Simulation summary

Formula  Space group  Case  Functional  Remark  Result
sapphire (Al2O3)  -  Hf–Zr defect pair (Hf_Al–Zr_Al), charge +1, spin 1/2, about C3 symmetry, nucleus: Al with 6 O at 1.81 to 1.99 Å, 2.93 Å from the atom with the most spin, mean of 3 alike  DD-PBE0 on HSE06 geometries  -  quadrupole coupling eQVzz/h of ²⁷Al 2.42 MHz; net spin on the atom (in its Voronoi cell) 0.002 electrons
bond scission in adsorbed SiH2CH2CHCH2 yielding SiHCH2CHCH2* + H* on the Ni/Si termination of NiSi(010) (Miller indices for b < a < c)  -  -  rev-vdW-DF2  -  Si-H distance in the transition state (breaking bond) 2.52 Å; magnitude of the transition state's imaginary frequency (rigid slab) 465 cm-1; net Bader charge on the adsorbate in the transition state -1.06 e; zero-point correction to the forward barrier -0.08 eV
Si vacancy near the interface in a HfO2/SiO2/Si0.5Ge0.5(001) stack, Si0.5Ge0.5 strained to Si  -  7.4 Å into the Si0.5Ge0.5 from interface 1, the upper (001) face of Si0.5Ge0.5 against SiO2, at a site bonded to 4 Si, Fermi level at the VBM of Si0.5Ge0.5, against Si  DFT-r2SCAN  one site in one model; a nearby site is lower; a lower state of another sort isn't counted; not converged with the cell's size; not checked against measurements  formation energy (charge -1) 3.57 eV
amorphous InGaZnO_x (In/Ga/Zn molar ratio 2/3/1)  -  O vacancy (charge 0)  DFT-r2SCAN  not checked against measurements; a learned potential made the glass; with the core hole its sign may differ; some sites may ionize in a larger cell; some sites include a lasting rearrangement of the glass  initial-state O 1s binding-energy shift (averaged over the O within 4 Å of the defect, relative to the same atoms without it, mean over 32 sites) 0.02 eV; initial-state O 1s binding-energy shift (averaged over the O within 4 Å of the defect, relative to the same atoms without it, lowest of 32 sites) -0.17 eV; initial-state O 1s binding-energy shift (averaged over the O within 4 Å of the defect, relative to the same atoms without it, highest of 32 sites) 0.28 eV; scatter (1σ) of the initial-state O 1s binding-energy shift (among 32 sites, each averaged over the O within 4 Å of the defect, relative to the same atoms without it) 0.09 eV
one Cl atom on free-standing single-layer 1H-MoS2 with an opposite-face S divacancy of minimal separation  -  -  transition-state theory on RPBE-D3(0) on r²SCAN+rVV10 geometries  not checked against measurements; bonds of the sheet break open; rough, by a factor of ten or more; no tunnelling  log10 of the rate of crossing the barrier through the sheet in s⁻¹ (from where it lands, 25 °C) -43.0; log10 of the rate of crossing the barrier through the sheet in s⁻¹ (from where it lands, 400 °C) -12.1
NbC  Fm-3m  Bi diffusion via vacancies, replacing niobium, with a niobium-site vacancy as its partner  PBEsol on r²SCAN geometries  not checked against measurements; the ideal crystal is unstable in this method; the host rearranges differently round the pair and the lone vacancy  solute-vacancy binding energy (positive if they attract) 0.73 eV
amorphous InGaZnO_x (In/Ga/Zn molar ratio 10/1/1)  -  O atom (bonded to 4 In at 2.09 to 2.28 Å), defect-free quenched configuration #7  DFT-r2SCAN  such values missed their lab check; a learned potential made the glass  quadrupole coupling C_Q of ¹⁷O 2.32 MHz; field-gradient asymmetry η 0.19
K substituted at the W position in non-crystalline WSi2  -  averaged over sites  RPBE on r²SCAN geometries  not checked against measurements; a learned potential made the glass; some hops differ from the host atom's; only 1 site gave a value; sites were chosen for an easy hop of the host's atom  activation energy of the vacancy hop relative to W's own (barrier difference less binding) -3.62 eV
clean monoclinic HfO2(-111) slab  -  C atom (in CH3S; bonded to 3 H and S) of reacted MeSH (split into CH3S (on Hf) and H (on O)), adsorbate coverage of 0.76 per nm²  r²SCAN on r²SCAN+rVV10 geometries  other products may be lower  Bader charge of C (ground state) -0.19 e; Bader charge of C (with the core hole, counting its charge) -1.16 e; adsorbate's gain of Bader electrons with the core hole (which overstates the charge transfer) 0.23
4H-SiC  P63mc  Be on Si's site next to interstitial F, 4H polytype, charge 0, spin 1/2, on the hexagonal site of Si, about Cs symmetry, nucleus: Si with 4 C at 1.84 to 1.89 Å, 1.84 Å from the atom with the most spin  DD-PBE0 on HSE06 geometries  the isotropic part lacks core polarization  isotropic ²⁹Si hyperfine coupling a 25.7 MHz; axial ²⁹Si hyperfine coupling b (A∥ = a + 2b) 0.88 MHz
amorphous Ga-Zn-O with Ga:Zn = 1:1  -  O atom (bonded to 2 Ga and 1 Zn; 3.01 Å from the defect) at interstitial H (charge -1; as a hydroxyl; nearest metals Zn at 2.5 Å, Ga at 2.5 Å, Zn at 2.5 Å, Ga at 2.6 Å and Ga at 3.0 Å)  DFT-r2SCAN  such values missed their lab check; a learned potential made the glass; metals trap two of the electrons; includes a lasting rearrangement of the glass  quadrupole coupling C_Q of ¹⁷O 6.03 MHz; field-gradient asymmetry η 0.20
cubic Sc2O3  Ia-3  H–H defect pair (H_i–H_i), C1 geometry, q = 0  PBEsol at r²SCAN's lattice  the structure may be metastable in r2SCAN  bond length H-H (at the defect) 0.771 Å
polar Pca2₁ Hf0.5Zr0.5O2 containing Sr on 3.12% of cation sites together with compensating O-site vacancies on 1.56% of O sites  -  ε = -3% (biaxial), (111) film, Zr16Hf15SrO63 SQS supercell, uniform P reversal, oxygen moving across the cation planes via a Pbcm structure  DFT-PBEsol  not checked against measurements  switching barrier 119.2 meV per formula unit; energy of the reversed state relative to the start, with the dopants left in place -1.4 meV per formula unit; spontaneous polarization (half the charge switched along c) 63.0 μC/cm²
the reaction CH3OH* → CH3O* + H* on Mo(110) precovered with 10.7 O per nm²  -  1.12 nm² cell  harmonic transition-state theory on r²SCAN+rVV10//rev-vdW-DF2  the same calculation in rev-vdW-DF2 missed its lab check on clean surfaces' barriers; the layer has a lower arrangement that the search missed; any barrier to entering the layer is left out  log10 of the reaction probability per collision from the gas (300 °C, if the layer doesn't block it) 0.0
SiO2(101) (α-cristobalite, 4.9 single silanols/nm²)  -  reaction Sn-O-H* + Sn(NMe2)4 → Sn-O-Sn(NMe2)3* + HNMe2 (next cycle's ligand exchange; following O-H* + SnCl4 → O-SnCl3* + HCl and then O-SnCl3* + H2O → O-SnCl2(OH)* + HCl and then O-SnCl2(OH)* + H2O → O-SnCl(OH)2* + HCl and then O-SnCl(OH)2* + H2O → O-Sn(OH)3* + HCl; the grafted Sn is bonded to one O and one OH of the surface), periodic cell with a 1.63 nm² cross section  r²SCAN+rVV10  the starting surface has a lower form; charges from the smooth valence density  Bader charge of the reacting O atom at the transition state -1.30 e; Bader charge of the reacting H atom at the transition state 0.59 e; Bader charge of the reacting Sn atom at the transition state 2.19 e; Bader charge of the reacting N atom at the transition state -1.23 e
Ti-doped antipolar orthorhombic Pbca HfO2 with 12.5% of the cation sites occupied by Ti  -  in-plane lattice fixed to the polar phase's (111) plane at 0% biaxial strain, most stable orientation of this phase, one Hf28Ti4O64 special quasirandom structure  r²SCAN+rVV10  -  volume per cation site 32.34 Å³; mean in-plane stress (positive if tensile) 1.2 GPa
(111) face of bare palladium  -  ordered monolayer of the thiol C4H10S (R-SH → RS* + ½ H2, R = butyl), 5.09 molecules/nm², 1 per cell  rev-vdW-DF2  this kind of calculation missed its lab check; r2SCAN+rVV10's magnetism here may be an artefact  monolayer thickness (from the uncoated surface's top atom to the molecules', not counting H) 6.4 Å
clean (111) surface of aluminum  -  O atom (bonded to C and Si, and to Al of the surface) of intact adsorbed Si(OEt)4, adsorbate coverage of 0.91 per nm²  PBEsol ΔSCF on r²SCAN+rVV10 geometries  its lab check passed, but had no case like this  core-level O 1s binding energy (from the Fermi level, calibrated to one measured line) 533.58 eV
Ir  Fm-3m  solute W on the (111) surface, unreconstructed, with the B step (close-packed, with a triangular microfacet), on the vicinal (332) surface with terraces 12.5 Å wide, one W per 8.1 Å of step, with W in place of a top-layer Ir atom in the terrace's middle  RPBE on rescaled PBEsol geometries  -  magnetic moment of W 0.0 μB
Cu  Fm-3m  atomic B_ads on the (111) face, stepped (557) face without reconstruction, close-packed A ledges with square microfacets, 12.4 Å terrace width, one B adatom per 7.6 Å of ledge, sitting in an hcp hollow halfway across the terrace and binding 3 terrace Cu atoms  r²SCAN+rVV10 on rescaled PBEsol geometries  not checked against measurements  energy relative to its best terrace site 0.00 eV
m-ZrO2  -  N–Si defect pair (N_O–Si_Zr), charge +2, spin 1/2, on the O site with 3 Zr at a mean 2.09 Å, about C1 symmetry, nucleus: O with 3 Zr at 2.05 to 2.13 Å, 2.66 Å from the atom with the most spin  DFT-HSE06  -  principal ¹⁷O hyperfine value (smallest in size) -9.74 MHz; principal ¹⁷O hyperfine value (middle in size) -9.80 MHz; principal ¹⁷O hyperfine value (largest in size) -19.1 MHz; core-polarization part of the isotropic ¹⁷O hyperfine coupling 2.12 MHz
S_P-doped InAlP2 (P-4m2) at 6.25% site fraction, 1.4×10²¹ S/cm³  -  ordered-alloy model without spin-orbit coupling, periodic arrangement of neutral dopant atoms, undoped bulk r2SCAN cell dimensions  HSE06 on r²SCAN geometries  this method missed its lab check  optical effective mass along c (undoped host with as many electrons in rigid bands) 0.365 m_e; optical effective mass perpendicular to c (undoped host with as many electrons in rigid bands) 0.487 m_e
dissociation of adsorbed NHNH into 2 adsorbed NH on Pt(111)  -  -  harmonic transition-state theory on optB88-vdW//rev-vdW-DF2  the same calculation in rev-vdW-DF2 missed its lab check on barriers  log10 of the forward rate constant in s⁻¹ (200 °C) -1.5; log10 of the forward rate constant in s⁻¹ (300 °C) 1.1; log10 of the forward rate constant in s⁻¹ (400 °C) 2.9; log10 of the backward rate constant in s⁻¹ (300 °C, per site at unit coverages) -9.3; log10 of the reaction probability per collision from the gas (300 °C) -3.7
amorphous In-Zn-O with In:Zn = 2:1  -  O atom (of a hydroxyl; neighbours In at 2.19 Å (which has 6 O), In at 2.22 Å (6 O), In at 2.25 Å (6 O); H at 1.012 Å; 1.01 Å from the defect) at interstitial H (charge +1; as a hydroxyl; nearest metals In at 2.6 Å, In at 2.7 Å, In at 2.8 Å, In at 2.9 Å and In at 3.0 Å)  DFT-r2SCAN  not checked against measurements; a learned potential made the glass; without the cell's charged background, about 0.2 eV higher per unit of positive charge; with the core hole its sign may differ  initial-state O 1s binding-energy shift (relative to its element's mean in the defect-free film) 0.59 eV; initial-state O 1s binding-energy shift (relative to the same atom without the defect) 0.61 eV
Mo2C  Pbcn  Si impurity, chemical-potential range limited by precipitation of the pure elements or by vacancies forming spontaneously, without other compounds as competing phases  RPBE on r²SCAN geometries  not checked against measurements  equilibrium activation energy of diffusion as an interstitial, from its most stable site (Mo-rich) 3.07 eV; equilibrium activation energy of diffusion as an interstitial, from its most stable site (C-rich) 3.34 eV
amorphous In-Zn oxide (In:Zn = 1:2)  -  H atom (neighbours Zn at 1.62 Å (which has 3 O), Zn at 1.63 Å (3 O); nearest O at 2.63 and 2.84 Å) at an O vacancy holding one H (charge -1; as H on metal; the missing O was bonded to 3 Zn; nearest metals Zn at 1.7 Å, Zn at 1.7 Å, Zn at 2.8 Å, Zn at 3.1 Å and In at 3.1 Å)  LAK on r²SCAN geometries  such values missed their lab check, which had only other elements; a learned potential made the glass; it may ionize in a larger cell; metals trap two of the electrons, and in HSE06 such forms are almost never as stable as charge +1; includes a lasting rearrangement of the glass  quadrupole coupling C_Q of ²H 0.060 MHz; field-gradient asymmetry η 0.81
breaking of the Ti-O bond in a cluster model of TiO2, Ti(OH)3-OTi(OH)3, on reaction with H3PO4 in the aqueous phase  -  explicit solvation +1 H₂O, etchant 1 mol·L⁻¹, initial binding of the incoming group at the metal  LC-ωPBE-D3(BJ)/SMD//B3LYP-D4  this method missed its lab check; includes the metal's uptake of water; the metal may hold too few waters; forms with a further bridge, which can be much lower, were left out  Gibbs energy of the reactant complex relative to the separated reactants (25 °C) -9.8 kJ/mol; Gibbs energy of the first transition state relative to the separated reactants (Ti-O forms, 25 °C) -5.8 kJ/mol; Gibbs energy of the first intermediate relative to the separated reactants (with the bond whole and a new group other than water on the metal, 25 °C) -43.8 kJ/mol; Gibbs energy of the second transition state relative to the separated reactants (H transfer, 25 °C) 3.5 kJ/mol; Gibbs energy of the second intermediate relative to the separated reactants (with the bond whole and a new group other than water on the metal, 25 °C) -26.7 kJ/mol; Gibbs energy of the third transition state relative to the separated reactants (Ti-O forms, 25 °C) 0.3 kJ/mol
polar orthorhombic (Pca21) ZrO2 with Pr on 6.25% of the cation sites and compensating vacancies on 1.56% of the O sites  -  stress-free, one quasi-random Zr30Pr2O63 cell, uniform polarization reversal with oxygen crossing the cation planes, through Pbcm  DFT-PBEsol  the same calculation in r2SCAN+rVV10 missed its lab check; real films switch at far lower fields  intrinsic coercive field from the path's steepest slope (forward) 15.1 MV/cm; intrinsic coercive field from the path's steepest slope (backward) 14.4 MV/cm
wurtzite AlN co-doped with Ca (8.33% of cation sites) and Ti (8.33% of cation sites)  -  (0001) film, biaxial strain ε = -3%, one Al40Ca4Ti4N48 quasirandom cell, lowest-lying unconstrained +P to −P path found, 48 f.u.  DFT-PBEsol  not checked against measurements  switching barrier 86.6 meV per formula unit
(Gd, F) co-doped rutile TiO2 with 1 Gd replacing Ti and 1 F replacing O in 16 formula units  -  most stable of the configurations tested, unstressed, monoclinic Cm, axes as in ideal rutile with a ≤ b  PBEsol on r²SCAN+rVV10 geometries  this method missed its lab check; the rutile cell can't hold a distortion that may lower it  optical permittivity along a 6.69; optical permittivity along b 6.76; optical permittivity along c 7.84
reaction SiHCl3* → SiHCl2* + Cl* on Si-terminated PtSi(011) (axes b < a < c) precovered with 6.3 Cl per nm²  -  simulation cell of 1.58 nm² in the surface plane  optB88-vdW//rev-vdW-DF2  the same calculation in rev-vdW-DF2 missed its lab check on clean surfaces' barriers; the barrier may be too high, as the path starts above the reactants' lowest state; the surface itself rearranges  activation barrier from the adsorbed reactant 2.35 eV; energy of the transition state relative to the gas-phase reactant 1.90 eV
amorphous In-Ga-Zn oxide (In:Ga:Zn = 2:1:2)  -  O atom (bonded to 1 In and 2 Ga; 3.67 Å from the defect) at interstitial H (charge -1; as a hydroxyl; nearest metals In at 2.6 Å, In at 2.7 Å, Ga at 2.7 Å, In at 2.8 Å and In at 3.0 Å)  DFT-r2SCAN  such values missed their lab check; a learned potential made the glass; it may ionize in a larger cell; metals trap two of the electrons, and in HSE06 such forms are almost never as stable as charge +1; includes a lasting rearrangement of the glass  quadrupole coupling C_Q of ¹⁷O 5.25 MHz; field-gradient asymmetry η 0.64